Simulation summary

r2SCAN+U run on OsCrBa₂O₆ [Fm3̄m] finished: ρ = 8.00 g/cm3, decomposition energy (negative if stable) = 17 meV/atom
DFT (r2SCAN) run on LiEuBrCl2 [Pnma] finished: ρ = 4.28 g/cm3, decomposition energy (negative if stable) = 32 meV/atom, atomization energy per atom = 3.87 eV/atom
DFT (r2SCAN) run on Mn₃Ge₂Sb [Cmcm] finished: ρ = 6.67 g/cm3, decomposition energy (negative if stable) = 31 meV/atom, atomization energy per atom = 3.48 eV/atom, N(E_F) = 0.32 per eV per atom
DFT (r2SCAN) run on Ca2LaNbO6 [P21] finished: ρ = 4.97 g/cm3, decomposition energy (negative if stable) = -13 meV/atom, atomization energy per atom = 6.53 eV/atom
DFT-PBE run on Al₄RhCeSi₂ [P4/mmm] finished: ρ = 4.73 g/cm3, decomposition energy (negative if stable) = -32 meV/atom, atomization energy per atom = 4.73 eV/atom, N(E_F) = 0.73 per eV per atom
DFT (r2SCAN) run on SnTi₂B [R3̄m] finished: ρ = 6.16 g/cm3, atomization energy per atom = 5.28 eV/atom, N(E_F) = 0.443 per eV per atom
r2SCAN+rVV10 run on SnCs₄SeCl₄ [P2₁/m] finished: ρ = 3.74 g/cm3, decomposition energy (negative if stable) = 92 meV/atom, atomization energy per atom = 3.33 eV/atom
DFT-PBE run on SnPtLa [P6₃/mmc] finished: ρ = 10.04 g/cm3, decomposition energy (negative if stable) = 92 meV/atom, atomization energy per atom = 5.29 eV/atom, N(E_F) = 0.61 per eV per atom
DFT (r2SCAN) run on Na5NiO3Se [Pmc21] finished: ρ = 3.00 g/cm3, decomposition energy (negative if stable) = 72 meV/atom, atomization energy per atom = 3.41 eV/atom
r2SCAN+rVV10 run on Nb₅Ti₂C [C2/m] finished: ρ = 7.41 g/cm3, decomposition energy (negative if stable) = 45 meV/atom, atomization energy per atom = 6.66 eV/atom, N(E_F) = 1.01 per eV per atom
DFT (LDA) run on WC-type VN [P-6m2] finished: ρ = 6.61 g/cm3, N(E_F) = 0.15 per eV per atom [measured: VN (cubic, Fm-3m): density = 6.04 g/cm³]
r2SCAN+rVV10 run on NaSbO₄H₂ [Pnc2] finished: ρ = 4.48 g/cm3, decomposition energy (negative if stable) = 12 meV/atom, atomization energy per atom = 4.04 eV/atom